First-principles data

Formula, Theory, Nearest surface Mo distance from adsorbate C [angstrom], Nearest surface Mo distance from adsorbate H [angstrom], Maximum C-C bond length within the adsorbate [angstrom], Length of the C–H bond in the adsorbed state [angstrom]
CHCHCHCHCC adsorbate on Mo(110), rev-vdW-DF2, 2.05, 2.10, 1.47, 1.15